* α-MoB2 [No. 191]: rVV10 D(E) averaged from about 0.4 eV below to about 0.4 eV above E_F 0.496 states/eV per atom